Simulation summary

With RPBE//rev-vdW-DF2, we obtain for the reaction Ni(Cp)* → Ni(cyclo[CCHCHCHCH])* + H* on Ni/Si-terminated NiSi(010) (axes b < a < c) (remark: this method puts whole depositions too far uphill) a surface reaction energy ΔE, each adsorbate in its own cell of 0.12 eV.

Calculations on the etch step (*Ge)(*GeH)(*Si)SiH + H(g) → (*Ge)(*Si)SiH2 + *GeH• (H• breaking the Si-Ge dimer bond, from the Si side) on Si0.5Ge0.5(100)-(2×1), with one H on each dimer atom (at a site where one Si atom starts bonded to H at 1.49, Si at 2.36, Ge at 2.40, Ge at 2.45 Å, 1.22 nm² cell) with r2SCAN+rVV10 (remark: not checked against measurements; one random arrangement of the alloy) yield a reaction energy from the separated reactants to the product of -1.48 eV.

With HSE06-D3(BJ)//r2SCAN+rVV10, we obtain for the reaction C2H5* → H* + C2H4(g) (β-hydride elimination; the group's β H atom goes to the Si atom that bore the alkyl) at the two atoms of one dimer (Si-C2H5 and Si-H) on hydrogen-passivated (2×1) reconstruction of the silicon (001) surface, outside the reaction site (lateral cell area of 2.36 nm²) (remark: not checked against measurements) a reaction energy including product desorption of 1.77 eV, a pre-desorption reaction energy (to adsorbed products) of 1.57 eV and an energy needed to release the adsorbed product into the gas phase of 0.20 eV.

With rev-vdW-DF2, we obtain for the CCHCHC* ⟶ CHCHC* + C* dissociation on the Si-terminated (111) facet of TiSi2 (C54 phase) (remark: not checked against measurements; the surface itself rearranges) a surface reaction energy ΔE, each adsorbate in its own cell of -0.07 eV.

Calculations on the reaction Si-O + HCl → Si-Cl + H-O of one molecule with one Si-O bond in amorphous organosilicate dielectric (SiCOH) averaging 0.33 methyl groups per silicon atom (simulated as Si30C10O55H30) (one representative site, d(Si–O) = 1.62 Å, ∠Si–O–Si = 132°, attacked Si bound to 4 O, leaving O to 2 Si) with r2SCAN+rVV10 (remark: this method missed its lab check on reaction energies; the glass is a bond-switching model) yield an energy change on reaction, starting from the free gas and the gas-free glass (negative when favoured) of 0.56 eV.

Calculations on CH3C(CH)CHC(CH2)CH3(ads) → CH3C(CH)CHC(CH)CH3(ads) + H(ads) on the Ru(10-15) surface with r2SCAN+rVV10//rev-vdW-DF2 (remark: not checked against measurements) yield a surface reaction energy ΔE, each adsorbate in its own cell of -0.39 eV.

With optB88-vdW//rev-vdW-DF2, we obtain for the reaction Hf(N(CH3)2)(NH3)* → Hf(N(CH3)2)(NH2)* + H* on Hf/N-terminated HfN(100) (remark: this method puts whole depositions too far uphill; the program warned about an electronic state) a surface reaction energy ΔE, each adsorbate in its own cell of -1.89 eV.

With rev-vdW-DF2, we obtain for CH2C(CH)OH(ads) → CH2C(CH)O(ads) + H(ads) on the Pt(111) surface (remark: not checked against measurements) a surface reaction energy ΔE, each adsorbate in its own cell of 0.27 eV.

With RPBE//rev-vdW-DF2, we obtain for C2H4(ads) → CH2CH(ads) + H(ads) on the Ni(111) surface (remark: not checked against measurements) a surface reaction energy ΔE, each adsorbate in its own cell of 0.13 eV.

Calculations on CH3C(CH2)OH(ads) → CH3C(CH)OH(ads) + H(ads) on the Rh(211) surface with optB88-vdW//rev-vdW-DF2 (remark: not checked against measurements) yield a surface reaction energy ΔE, each adsorbate in its own cell of 0.01 eV.

Calculations on the surface reaction Al(C2H5)2(ads) + TiCl4(ads) → Al(C2H5)2Cl(ads) + TiCl3(ads) on Al-terminated Al3Ti(110) with rev-vdW-DF2 (remark: this method puts whole depositions too far uphill) yield a surface reaction energy ΔE, each adsorbate in its own cell of 0.39 eV.

With r2SCAN+rVV10//rev-vdW-DF2, we obtain for loss of a C atom from CCHCHCCHO* to the Ir(111) surface, leaving CHCHCCHO* + C* (remark: not checked against measurements) a surface reaction energy ΔE, each adsorbate in its own cell of -0.07 eV.

With r2SCAN+rVV10//rev-vdW-DF2, we obtain for the splitting of SiI2CH3* into CH3* and SiI2* on the silicon-terminated (021) face of ZrSi2 (c the shortest axis, b the longest) (remark: not checked against measurements) a surface reaction energy ΔE, each adsorbate in its own cell of -0.33 eV.

With RPBE//r2SCAN+rVV10, we obtain for the reaction butanal → C4H7O* + H* (by C-H scission) on clean Mo(110) (slab cell with a surface area of 1.12 nm²) (remark: not checked against measurements) a ΔE_rxn (separated reactants → adsorbed products) of -1.08 eV.

With RPBE//rev-vdW-DF2, we obtain for the reaction CCC* → C2* + C* on Si-terminated IrSi(011) (axes b < a < c) (remark: not checked against measurements) a surface reaction energy ΔE, each adsorbate in its own cell of 0.77 eV.

Calculations on CH3CH* → CH3C* + H* on N/Ti-terminated TiN(100) with r2SCAN+rVV10//rev-vdW-DF2 (remark: not checked against measurements) yield a surface reaction energy ΔE, each adsorbate in its own cell of 0.69 eV.

With HSE06-D3(BJ)//r2SCAN+rVV10, we obtain for the reaction O-H* + Mo(C6H6)2 → O-Mo(C6H6)(C6H6·H)* on (0001) surface of β-Si3N4 with 6.0 OH and 6.0 NH groups per square nanometre (slab cell with a surface area of 1.50 nm²) (remark: not checked against measurements; a structure isn't fully relaxed; the slab has a lower form) a ΔE_rxn (separated reactants → adsorbed products) of -0.16 eV.

With optB88-vdW//rev-vdW-DF2, we obtain for SiOH(ads) → OH(ads) + Si(ads) on the W(110) surface (remark: not checked against measurements) a surface reaction energy ΔE, each adsorbate in its own cell of -0.14 eV.

With rev-vdW-DF2, we obtain for the dissociation of adsorbed N2 to 2 adsorbed N atoms on the Si termination of tetragonal WSi2(112) (remark: not checked against measurements) a surface reaction energy ΔE, each adsorbate in its own cell of -1.82 eV.

With rev-vdW-DF2, we obtain for AlHI* → AlI* + H* on Al/Ir-terminated IrAl(110) (remark: this method puts whole depositions too far uphill; a bond is so stretched that an adsorbate may be little more than its pieces) a surface reaction energy ΔE, each adsorbate in its own cell of -0.14 eV.

With RPBE//rev-vdW-DF2, we obtain for the reaction Al(dmap)Cl* → AlCl* + dmap* on Al-terminated θ-CuAl2(001) (dmap: 1-dimethylamino-2-propoxide) (remark: this method puts whole depositions too far uphill) a surface reaction energy ΔE, each adsorbate in its own cell of 0.66 eV.

With r2SCAN+rVV10, we obtain for the reaction O-H* + SiH3Me → O-SiH2Me* + H2 (SiH3Me = methylsilane) on amorphous Al2O3 with 7.2 OH per nm² (1.11 nm² cell) (remark: not checked against measurements; one patch of a glass that a learned potential made; other bonds change too; the slab has a lower form) a ΔE_rxn (separated reactants → adsorbed products) of -0.82 eV, an overall reaction energy, separated reactants to separated products of -0.69 eV and an energy cost of desorbing the volatile by-product of 0.13 eV.

Calculations on the reaction OH* + PhPO3H2 → C6H6O3P* + H2O (PhPO3H2 = phenylphosphonic acid) on amorphous HfO2 surface bearing 6.7 OH groups per nm² (slab cell with a surface area of 1.19 nm²) with r2SCAN+rVV10 (remark: not checked against measurements; one patch of a glass that a learned potential made) yield a ΔE_rxn (separated reactants → adsorbed products) of -2.25 eV and an overall reaction energy, separated reactants to separated products (annealed surface) of -1.06 eV.

With HSE06-D3(BJ)//r2SCAN+rVV10, we obtain for the reaction C (second layer) + Si (top layer) → C (top layer) + Si (second layer) (direct exchange between the top two layers; the two bonded atoms swap places directly, with no adatom or vacancy to help) on Cl/Si(001)-(2×1) with ε∥ = +1.5% (lateral cell area of 2.44 nm²) (remark: not checked against measurements) an energy change of the reaction of 1.23 eV.